We ran r2SCAN meta-GGA on a neutral O vacancy (site 1 of 2) in NaMgSO4F (C2/c, No. 15) (supercell of 32 atoms) and found that its average outward displacement of the defect's nearest neighbors is -0.020 angstrom and its displacement d_max of the most displaced host atom is 0.263 angstrom.

We ran r2SCAN meta-GGA on substitutional O on the F site in silver(III) fluoride (Im-3, No. 204) (1 out of 24) and found that its ⟨d_NN⟩ (dopant site, 2-fold coordination) is 1.968 angstrom and its volume change per atom is -5.091 %.

When the (110) surface of In2AlP3 (Cmc21) (11.9 Å film) is calculated with vdW-DF3-opt1, the ionization energy is 5.53 eV.

We ran HSE06 hybrid DFT on the (001) facet of Nb2Ru (I4/mmm, No. 139) (d_slab = 4.8 Å) and found that its workfunction is 3.56 eV.

When substitutional Ru on the In site (site 2 of 6) in ordered In0.75Al0.25P0.875Sb0.125 (R3m, No. 160) (1 out of 18) is calculated with SevenNet-0+D3(BJ) (machine-learned potential), the substitution energy is -0.04 eV.

When the (11-20) facet of In5NP4 (R3m, No. 160) (d_slab = 4.0 Å) is calculated with HISS, the electron affinity χ is 3.40 eV.

When AuAg2SiSe4 (I-42m) is calculated with r²SCAN+SOC, the average DOS within approximately ±0.4 eV of the Fermi level is 0.468 states/eV per atom.

We ran PET-MAD-S 1.6 (machine-learned potential) on ordered Hf0.25Zr0.25Ti0.5S2 (P-1, No. 2) (remark: doubtful: it includes the strain energy of another functional's geometry) and found that its ΔE_mix vs. C2/m ZrTiS4 and C2/m HfTiS4 is -0.564 meV/atom.

We ran r2SCAN meta-GGA on LaCoGe2Si (Fmm2, No. 42) and found that its average volume per atom is 18.0 Å3/atom.

We ran r2SCAN meta-GGA on the (110) facet of B2 GdAl (Pm-3m, No. 221) (d_slab = 5.1 Å) and found that its average DOS within approximately ±0.2 eV of the Fermi level is 0.730 states/eV per atom, its electron spin polarization in an energy window around E_F is 23.67 % and its maximum local spin moment is 7.021 μB.

We ran MS1 on the (100) facet of Na4GaI5 (C2/m, No. 12) (d_slab = 19.7 Å) and found that its ionization energy is 5.21 eV.

When the (11-20) facet of Ni3Fe (R-3m, No. 166) (d_slab = 7.4 Å) is calculated with HSE12s (remark: doubtful: the run may have ended in a false, metastable or unconverged electronic or spin state), the workfunction is 4.14 eV.

We ran r2SCAN meta-GGA on the (110) facet of MoNi2Zn (P4/mmm, No. 123) (d_slab = 5.6 Å) (remark: doubtful) and found that its average DOS within approximately ±0.2 eV of the Fermi level is 0.825 states/eV per atom.

We ran HSE06 hybrid DFT on Na4AgI5 (R-3m, No. 166) and found that its theoretical largest spacing between adjacent energy levels near the Fermi level is 3.725 eV and its theoretical HOMO-LUMO energy gap ΔE_HL is 3.725 eV.

When the (100) facet of plumbic oxide (Pnma, No. 62) (d_slab = 8.1 Å) is calculated with MS-B86bl, the electron affinity χ is 6.72 eV.

When substitutional Hf on the Ti site in Ti3Ir2Sn3 (P-62m, No. 189) (1 out of 9) is calculated with r2SCAN meta-GGA, the substitution energy is -0.04 eV.